Computed values

ZrSe3 in P2_1/m, monoclinic was studied in LDA, where its density of states within about 0.4 eV of the Fermi level equals 0.098 states/eV per atom.
Within PBEsol, SnSiGeC in R3m, rhombohedral is found to have a density of states within about 0.4 eV of the Fermi level of 0.077 states/eV per atom.
A neutral Si vacancy defect (Vac_Si) (next to 2 Si and 6 Zr) in C49 ZrSi2 (30-atom host supercell) was studied in rSCAN, where its density of states within about 0.4 eV of the Fermi level equals 0.241 states/eV per atom.
Within SCAN, a neutral Nb vacancy defect (Vac_Nb) in NbTaC2 in P-6m2, hexagonal (32-atom host supercell) (remark: doubtful) is found to have a density of states within about 0.4 eV of the Fermi level of 0.332 states/eV per atom.
Within PBE, Ge2Si3C3Sn2 in Cm, monoclinic is found to have a density of states within about 0.4 eV of the Fermi level of 0.095 states/eV per atom.
Within r²SCAN, InAg3Au in R3m, rhombohedral ((0001) biaxial strain, ε_∥ = +1.5%) is found to have a density of states within about 0.4 eV of the Fermi level of 0.302 states/eV per atom.
Within rVV10, a P-for-C substitution (P_C) in Si2CGe in P3m1, trigonal (1/9 substitution) is found to have a density of states within about 0.4 eV of the Fermi level of 0.234 states/eV per atom.
A neutral Bi vacancy defect (Vac_Bi) in CuBi in P6_3/mmc, hexagonal (32-atom host supercell) was studied in PBEsol (remark: doubtful), where its density of states within about 0.4 eV of the Fermi level equals 0.397 states/eV per atom.
A neutral Ta vacancy (next to 2 Mo, 4 Ta and 2 W) in Ta3WMo2 in Amm2 (36-atom cell) was studied in r²SCAN, where its density of states within about 0.4 eV of the Fermi level equals 0.717 states/eV per atom.
SnGeSi in P3m1, trigonal was studied in PBEsol, where its density of states within about 0.4 eV of the Fermi level equals 0.091 states/eV per atom.
Fe substituting for Co in costibite CoSbS in Pmn21 (1 in 8) was studied in PBE (remark: doubtful), where its density of states within about 0.4 eV of the Fermi level equals 0.297 states/eV per atom.
Within PBEsol, Mo substituting for W in W in Im-3m (1 in 32) is found to have a density of states within about 0.4 eV of the Fermi level of 0.469 states/eV per atom.
Mn2Zr Laves phase was studied in AM05, where its density of states within about 0.4 eV of the Fermi level equals 1.315 states/eV per atom, its spin polarisation near the Fermi level equals 11.69 % and its largest spin moment on one atom equals 0.807 μB.
Within r²SCAN, Si13C3 in Pm, monoclinic is found to have a density of states within about 0.4 eV of the Fermi level of 0.082 states/eV per atom.
NiPtCoFe in P2/m, monoclinic was studied in PBEsol, where its density of states within about 0.4 eV of the Fermi level equals 0.977 states/eV per atom, its spin polarisation near the Fermi level equals -48.16 % and its largest spin moment on one atom equals 2.848 μB.
Within PBE, Al2Cu2Ag in R3m, rhombohedral is found to have a density of states within about 0.4 eV of the Fermi level of 0.318 states/eV per atom.
A Ni-for-Cu substitution (Ni_Cu) (12-fold site) in Cu2Sb in P4/nmm, tetragonal (1-in-16 doping, with -1.5% equibiaxial strain parallel to (001)) was studied in vdW-DF-cx, where its density of states within about 0.4 eV of the Fermi level equals 0.320 states/eV per atom.
Ni4Ti4GeSi3 in Pm, monoclinic was studied in r²SCAN (remark: doubtful: the average over energy may be far from the value at the Fermi level itself, and can even change the other way), where its density of states within about 0.4 eV of the Fermi level equals 0.478 states/eV per atom.
A neutral Te vacancy defect (Vac_Te) in PtSeTe in P3m1, trigonal (27-atom host supercell) was studied in vdW-DF-C09 (remark: doubtful), where its density of states within about 0.4 eV of the Fermi level equals 0.414 states/eV per atom.
Within LDA, GaAu in Pnma, orthorhombic is found to have a density of states within about 0.4 eV of the Fermi level of 0.239 states/eV per atom.
GaInTe2 in Pm, monoclinic was studied in r²SCAN (remark: doubtful), where its density of states within about 0.4 eV of the Fermi level equals 0.414 states/eV per atom.
Within r²SCAN, the neutral H interstitial (H_i) in Ta2ZrC3 in P-3m1, trigonal (24-atom host supercell) is found to have a density of states within about 0.4 eV of the Fermi level of 0.281 states/eV per atom.
Within PBE, Zn2CuY in Fm-3m, cubic is found to have a density of states within about 0.4 eV of the Fermi level of 0.390 states/eV per atom, a shear modulus (Hill average) of 16.40 GPa, a Young's modulus (Hill average) of 45.94 GPa, a highest zone-centre vibration of the computed cell of 209.4 cm⁻¹, a Drude plasma energy (mean over directions) of 4.542 eV and a resistivity times mean free path, ρλ (mean over directions) of 14.73 10⁻¹⁶ Ω m².
Within PBE+D3(BJ), V substituting for Zr in ZrMoS3Te in P3m1 (1 in 4) is found to have a density of states within about 0.4 eV of the Fermi level of 0.379 states/eV per atom, a spin polarisation near the Fermi level of 8.66 %, a net spin moment of the cell of 2.615 μB and a largest spin moment on one atom of 1.554 μB.